Task: estimate the GGA-PBEsol result for Cu3Si2GeP6 (C2).
Answer: average DOS within approximately ±0.4 eV of the Fermi level 0.315 states/eV per atom

Task: estimate the GGA-PBEsol result for Ba2AuAg3Ge4 (P-4m2).
Answer: average DOS within approximately ±0.2 eV of the Fermi level 0.480 states/eV per atom

Task: estimate the r2SCAN meta-GGA result for CuSnCl3 (Pm, No. 6).
Answer: formation energy per atom -0.87 eV per atom

Q: What does DFT-LDA give for Cu2GeSeS2 (Cc, No. 9)?
A: The average volume per atom is 18.9 Å³/atom.

Q: What does MACE-MPA-0 (machine-learned potential) give for Hf3FeRh2 (P4/mmm, No. 123)?
A: The B0 is 158 GPa.

Q: What does MACE-MPA-0 (machine-learned potential) give for Fe5Co5PtNi (Imm2) (+1% biaxial strain in the (001) plane)?
A: The energy difference ΔE with respect to the unstrained lattice is 0.985 meV/atom and the average in-plane stress (σxx + σyy)/2 (tensile > 0) is 1.340 GPa.

Task: estimate the HSE06 hybrid DFT result for MgLa4Ag2Zn (R-3m) (+1% uniaxial strain along [0001], other dimensions held).
Answer: average DOS within approximately ±0.2 eV of the Fermi level 0.930 states/eV per atom, energy difference ΔE with respect to the unstrained lattice 0.695 meV/atom and stress along the uniaxial loading direction (positive for tension) 0.762 GPa

Task: estimate the rVV10 result for C8H7BrSe2 (P-1, No. 2).
Answer: average volume per atom 12.7 Å³/atom

Q: What does GGA-PBEsol give for Rb4CdAs2 (R-3m, No. 166)?
A: The formation energy per atom is -0.38 eV per atom.

Task: estimate the HSE06 hybrid DFT result for Au2CuPbS4 (I-42m, No. 121).
Answer: average volume per atom 22.6 Å³/atom

Q: What does r2SCAN meta-GGA give for ScTiFe2C (P4/mmm) (remark: doubtful: a missing or small moment may come from starting with too little spin, or none)?
A: The average DOS within approximately ±0.2 eV of the Fermi level is 1.065 states/eV per atom.

Task: estimate the DFT-LDA result for ScPt2Pb (Cmcm) (remark: doubtful: it includes the strain energy of another functional's geometry).
Answer: formation energy per atom -0.75 eV per atom

Q: What does vdW-DF-C09 give for SnGeO4 (Cmmm) (-1.2% biaxial strain in the (100) plane)?
A: The effective mass of electrons is 0.19 m₀.

Task: estimate the PET-OMat-S (machine-learned potential) result for MgAgZn2Se4 (Ama2, No. 40).
Answer: formation energy per atom -0.62 eV per atom

Task: estimate the GGA-PBEsol result for Sr2RuS4 (I4/mmm) (at 1 GPa).
Answer: average DOS within approximately ±0.2 eV of the Fermi level 0.658 states/eV per atom

Task: estimate the GGA-PBEsol result for Pd4Ag3Al (I4/mmm, No. 139).
Answer: average DOS within approximately ±0.2 eV of the Fermi level 0.215 states/eV per atom, G_Hill 46.71 GPa, modulus of elasticity (Hill average) 127.7 GPa, elastic tensor component C11 216.6 GPa, elastic tensor component C12 108.3 GPa and elastic tensor component C13 152.6 GPa

Q: What does SevenNet-0 (machine-learned potential) give for Sc6AlGaO (P4/nmm)?
A: The transverse wave speed cT in a polycrystalline solid is 2.897 km/s and the Debye temperature from elastic wave velocities is 367.3 K.

Q: What does GGA-PBEsol give for CoNiGeSi (Pm, No. 6) (biaxially strained by -1% in the (001) plane)?
A: The average DOS within approximately ±0.2 eV of the Fermi level is 0.354 states/eV per atom, the energy difference ΔE with respect to the unstrained lattice is 2.420 meV/atom and the average in-plane stress (σxx + σyy)/2 (tensile > 0) is -3.096 GPa.

Q: What does MACE-MPA-0 (machine-learned potential) give for LuScC3N6 (R3, No. 146)?
A: The formation energy per atom is -0.85 eV per atom.

Q: What does MACE-MPA-0 (machine-learned potential) give for Mg3HfTi2Ag6 (Cmmm, No. 65) (under uniaxial strain of +1% in the [100] direction) (remark: doubtful: it relaxed to a cell whose proportions differ from the given one's by over 8%)?
A: The energy difference ΔE with respect to the unstrained lattice is 0.381 meV/atom and the stress along the uniaxial loading direction (positive for tension) is 0.665 GPa.

Q: What does r2SCAN meta-GGA give for BaVF6 (R-3m, No. 166)?
A: The average volume per atom is 14.0 Å³/atom.

Q: What does WC give for Ru2B3 (P63/mmc, No. 194) (biaxially strained by +2% in the (11-20) plane)?
A: The average DOS within approximately ±0.2 eV of the Fermi level is 0.224 states/eV per atom.

Q: What does vdW-DF2 give for La2Ta2C3 (C2/m, No. 12)?
A: The average DOS within approximately ±0.2 eV of the Fermi level is 0.654 states/eV per atom.

Task: estimate the GGA-PBEsol result for ZrNbGa (I4/mmm, No. 139) (under uniaxial strain of +1% in the [110] direction).
Answer: average DOS within approximately ±0.2 eV of the Fermi level 0.818 states/eV per atom, energy difference ΔE with respect to the unstrained lattice 1.340 meV/atom and stress along the uniaxial loading direction (positive for tension) 2.548 GPa

Q: What does DFT-LDA give for tetrataenite (FeNi)?
A: The average DOS within approximately ±0.2 eV of the Fermi level is 0.774 states/eV per atom, the Fermi velocity averaged over the Fermi surface is 3.843 10⁵ m/s, the spin polarization near the Fermi level is -1.21 %, the largest local magnetic moment (spin contribution) is 2.279 μB, the MCA energy (positive for easy-axis anisotropy) is 0.069 meV/atom and the volumetric magnetocrystalline anisotropy Kmc (positive for easy axis, negative for easy plane) is 1.074 MJ/m³.
Experimentally, Fe0.5Ni0.5 (alloy, Fm-3m) has an ordered moment of 2.54 μB (single crystal, for Fe, 300 K, disordered, neutron scattering). Experimentally, FeNi (L1_0, P4/mmm) has a magnetic anisotropy constant of 1.3 MJ/m³ (298 K).

Task: estimate the rVV10 result for C10H22 (P-1, No. 2) (remark: doubtful).
Answer: mh* (harmonic average over directions) 2.500 m₀

Q: What does PET-MAD-S 1.6 (machine-learned potential) give for InGa4P2Sb3 (Imm2, No. 44)?
A: The G_Hill is 32.86 GPa, the modulus of elasticity (Hill average) is 81.98 GPa, the Poisson's ratio (Hill) is 0.247, the empirical-model Hv is 4.962 GPa, the isotropic aggregate VP is 4.331 km/s and the transverse wave speed cT in a polycrystalline solid is 2.509 km/s.

Task: estimate the DFT-LDA result for RuNi5 (Amm2) (+3.6% biaxial strain in the (010) plane).
Answer: average DOS within approximately ±0.2 eV of the Fermi level 1.822 states/eV per atom, spin polarization near the Fermi level -48.78 % and largest local magnetic moment (spin contribution) 0.728 μB

Q: What does GW (G0W0 from PBEsol) give for thortveitite-type In2Si2O7?
A: The calculated bandgap is 5.00 eV.

Q: What does BEEF-vdW give for Si7C5Ge2 (R3m, No. 160) (at a pressure of 4 GPa)?
A: The average DOS within approximately ±0.4 eV of the Fermi level is 0.178 states/eV per atom.

Q: What does DFT-LDA give for GaAlPSb (P3m1, No. 156) (under +2.25% shear between [0001] and [11-20]) (remark: without LO-TO splitting)?
A: The highest Γ-point phonon frequency is 423 cm-1.

Task: estimate the HSE06 hybrid DFT result for RuCo3CuAl3 (P4mm, No. 99) (remark: doubtful: it includes the strain energy of another functional's geometry).
Answer: formation energy per atom -0.40 eV per atom